[HSE06-D3(BJ)//r2SCAN+rVV10] Si(100)-(2×1) with two H per dimer, one on each dimer atom, reaction MoCl5 → MoCl4* + Cl* (opening one of the surface's Si-Si bonds), 1.18 nm² periodic slab model (remark: not checked against measurements): ΔE_r for forming the adsorbed products from the non-interacting reactants = -1.13 eV
[r2SCAN+rVV10//rev-vdW-DF2] the reaction Ti(N(CH3)2)3(Cp)* + H* → Ti(N(CH3)2)2(Cp)* + HN(CH3)2* on Al-terminated Al3Ti(110) (remark: this method puts whole depositions too far uphill; may include the slab's own magnetism): energy of reaction with all species adsorbed separately = -1.56 eV
[HSE06-D3(BJ)//r2SCAN+rVV10] amorphous Si3N4 with 4.3 × 10¹⁴ F/cm² and 4.3 × 10¹⁴ NH/cm², etch step (*N)2SiF2 + CHF3(g) → (*N)SiF3 + *N(CHF2) (CHF3 breaking the Si-N back bond; once the site has reacted with 1 HF), Si site with initial bond lengths Si-F 1.58, 1.58 Å and Si-N 1.72, 1.74 Å, breaking the 1.72 Å bond, 1.16 nm² cell (remark: not checked against measurements; its edge-sharing tetrahedra may be unusually reactive; one patch of a glass that a learned potential made; one site of one small amorphous model; the surface is metastable, as it has a lower form): E_rxn (product minus isolated reactants) = -0.60 eV
[optB88-vdW//rev-vdW-DF2] MoHF5* → MoF5* + H* on Mo(110) (remark: this method puts whole depositions too far uphill): energy of reaction with all species adsorbed separately = -0.87 eV
[r2SCAN+rVV10] H-passivated Si0.5Ge0.5(001)-2×1, except at the reaction site, reaction Cl* + H* → HCl(g) (recombinative desorption) at the two atoms of one dimer (Si-Cl and Si-H), 2.46 nm² simulation cell (remark: not checked against measurements; one random arrangement of the alloy): reaction energy with products at infinite separation = 3.02 eV
[optB88-vdW//rev-vdW-DF2] PF3* dissociation to PF2* + F* on Ni-terminated δ-Ni2Si(100) (cell axes ordered b < a < c) (remark: not checked against measurements): energy of reaction with all species adsorbed separately = -0.06 eV
[optB88-vdW//r2SCAN+rVV10] bare Ru(0001), reaction Ru(tmm)(CO)3 → C7H5O3Ru* + H* (by C-H scission; Ru(tmm)(CO)3 = tricarbonyl(trimethylenemethane)ruthenium) at a full inhibitor layer of trimethylamine (bound by NMe3 → C3H8N* + ½ H2; 3.2 per nm²), less one molecule per cell,, 1.57 nm² cell (remark: not checked against measurements; other bonds change too): ΔE_r for forming the adsorbed products from the non-interacting reactants = -2.96 eV
[optB88-vdW//rev-vdW-DF2] reaction SiH4* + Cl* → SiH3* + HCl* on Si-terminated TaSi2(10-12) (remark: not checked against measurements): energy of reaction with all species adsorbed separately = 0.91 eV
[RPBE//rev-vdW-DF2] reaction SiCl* + H* → HCl* + Si* on Si-terminated tetragonal MoSi2(112) precovered with 7.3 Si per nm², periodic surface cell of 1.24 square nanometres (remark: not checked against measurements; the surface itself rearranges; the layer rearranges into a lower form than its reference; the search may have missed a lower arrangement of the layer): energy of reaction with all species adsorbed separately = 1.56 eV
[RPBE//r2SCAN+rVV10] otherwise chlorine-terminated Ge(001) 2x1 surface, reaction SiH2(g) → SiH2* (addition to dangling bonds; the Si atom bridges the two sites) at the two atoms of one dimer (bare Ge and bare Ge), 2.56 nm² simulation cell (remark: not checked against measurements; a structure isn't fully relaxed): energy change on going from the separated reactants to the product = -2.39 eV
[optB88-vdW//rev-vdW-DF2] loss of one ligand from Rh(acac)2* to give Rh(acac)* + acac* on Rh(211), acac: acetylacetonate (remark: this method puts whole depositions too far uphill): energy of reaction with all species adsorbed separately = -0.39 eV
[rev-vdW-DF2] reaction of Ti(N(CH3)2)2Cl2* with Al(CH3)2Cl* to give Ti(N(CH3)2)2Cl* and Al(CH3)2Cl2* on Al-terminated γ-TiAl(110) (remark: this method puts whole depositions too far uphill): energy of reaction with all species adsorbed separately = 0.28 eV
[r2SCAN on r2SCAN+rVV10 geometries] BSG (Si30B8O72, B:Si = 4:15), reaction B-O + HF → B-F + H-O of one molecule with one B-O bond, for one 1.36 Å bond taken as typical, with O (linking 1 B and 1 Si at 145°) displaced from the attacked B (3-fold coordinated by O) (remark: the same calculation in r2SCAN+rVV10 missed its lab check on reaction energies; the glass is a bond-switching model; the attacked bond doesn't fully break): reaction energy relative to the gas-phase molecule and the pristine glass (negative = exothermic) = -0.03 eV
[r2SCAN+rVV10] BPSG oxide with atomic ratios B/Si = 3/14 and P/Si = 2/14 (simulation cell Si28B6P4O75), reaction Si-O + H2O → Si-OH + H-O of one molecule with one Si-O bond, at a typical Si–O–Si linkage of 143°, breaking bond 1.62 Å, target Si bonded to 4 O, leaving O to 2 Si (remark: this method missed its lab check on reaction energies; the glass is a bond-switching model): reaction energy relative to the gas-phase molecule and the pristine glass (negative = exothermic) = 0.20 eV
[optB88-vdW//rev-vdW-DF2] the reaction SiHCl* → SiCl* + H* on Ni/Si-terminated NiSi(010) (axes b < a < c) (remark: not checked against measurements): energy of reaction with all species adsorbed separately = -0.29 eV
[optB88-vdW//r2SCAN+rVV10] TiN(111), with a full layer of F in the places of the next N, reaction F* + HfCl4 → Cl* + HfFCl3, 0.93 nm² cell (remark: not checked against measurements): ΔE_r for forming the adsorbed products from the non-interacting reactants = -0.70 eV, net reaction energy with reactants and products at infinite separation = -0.30 eV, byproduct desorption energy, E_des = 0.40 eV
[r2SCAN+rVV10//rev-vdW-DF2] reaction TiCpCl3* + H* → TiCpCl2* + HCl* on Si-terminated C54-TiSi2(111) (remark: this method puts whole depositions too far uphill): energy of reaction with all species adsorbed separately = 0.85 eV
[RPBE//rev-vdW-DF2] the reaction Ta(Cp)* → Ta(cyclo[CCHCHCHCH])* + H* on Al-terminated Al3Ta(110) (remark: this method puts whole depositions too far uphill): energy of reaction with all species adsorbed separately = 1.00 eV
[ωB97M-V//r2SCAN+rVV10] methylated amorphous SiO2 with 2.8 Si-CH3/nm² and 1.4 OH/nm² (model of SiOCH), reaction [C4H12NSi]* + Ru(dmbd)(CO)3 → [C4H12NSi]Ru(dmbd)(CO)2* + CO (Ru(dmbd)(CO)3 = tricarbonyl(2,3-dimethylbutadiene)ruthenium) at a full inhibitor layer of bis(dimethylamino)dimethylsilane (bound by SiMe2(NMe2)2 + H* → SiC4H12N* + C2H7N; 0.7 per nm²), 1.45 nm² periodic slab model (remark: not checked against measurements; one patch of a glass that a learned potential made; the slab may have a lower form): ΔE_r for forming the adsorbed products from the non-interacting reactants = 0.33 eV, net reaction energy with reactants and products at infinite separation = 0.56 eV
[r2SCAN+rVV10//rev-vdW-DF2] scission of chemisorbed CH3CH into adsorbed CH3C and adsorbed H on CsCl-type RuSi(110) with Ru/Si termination (remark: not checked against measurements): energy of reaction with all species adsorbed separately = -0.10 eV
[optB88-vdW//rev-vdW-DF2] reaction Rh(Cp)* + H* → Rh* + CpH* on Al/Rh-terminated RhAl(110) (remark: this method puts whole depositions too far uphill): energy of reaction with all species adsorbed separately = 0.81 eV
[RPBE//r2SCAN+rVV10] unmodified (-111) face of monoclinic-phase HfO2, etch step *Hf + *OH + HCl(g) → *Hf-Cl + H2O(g) (HCl turning OH into H2O; once the site has reacted with 1 HCl), in-plane supercell area: 1.31 nm2 (remark: not checked against measurements; other bonds change too): reaction energy ΔE = E(separated products) − E(separated reactants) = 0.01 eV, energy of the separated products relative to the separated reactants, at the most favourable site found = -0.02 eV, reaction energy of the product desorption step = 0.19 eV
[rev-vdW-DF2] Br loss from SiBr2Cl2* to give SiBrCl2* and Br* on the Si-terminated (210) facet of TiSi (axis convention b < c < a) (remark: not checked against measurements): energy of reaction with all species adsorbed separately = -1.88 eV
[optB88-vdW//rev-vdW-DF2] CH2NC(CH3)NC* + O* → CHNC(CH3)NC* + OH* on Ir(111) (remark: not checked against measurements): energy of reaction with all species adsorbed separately = 0.15 eV